{"compound": "rhombohedral IrPdPtAgO6", "space_group": "R3", "method": "SevenNet-0 (machine-learned potential)", "mean atomic volume [Å^3/atom]": 12.0}
{"compound": "BaRuIrAs2", "system": "(100) slab, with a thickness of about 8 Å", "method": "PBEsol", "E_vac − E_F [eV]": 3.94}
{"compound": "Hf6Zr2N", "space_group": "Fm-3m", "system": "W substituting for Hf, 1 in 24", "method": "r2SCAN", "substitution energy [eV]": 1.33}
{"compound": "rhombohedral Mg4FeCu15In4", "space_group": "R3m", "method": "PBEsol+DMFT", "max. long-lived d moment (PM state) [Bohr magnetons]": 2.281, "max. d-shell μ_inst [Bohr magnetons]": 2.534}
{"compound": "tetragonal Mg2ScCu", "space_group": "I4/mmm", "method": "HSE06", "average DOS within approximately ±0.2 eV of the Fermi level [states/eV per atom]": 0.570}
{"compound": "monoclinic Pt4CuGa(100) slab", "space_group": "C2/m", "system": "t_film = 11.0 Å", "method": "HISS", "average DOS within approximately ±0.2 eV of the Fermi level [states/eV per atom]": 0.366}
{"compound": "triclinic Pd13Sn2", "space_group": "P-1", "system": "Pd_Sn⁰ center, 30-atom supercell, Pd-rich conditions", "method": "PBEsol", "energy of formation [eV]": 0.03}
{"compound": "monoclinic FeOBr", "space_group": "P2/c", "system": "V_Br⁰ center, 24-atom supercell, referenced to the pure elements", "method": "HSE06", "remark": "doubtful: it includes the strain energy of another functional's geometry", "energy of formation [eV]": 1.74}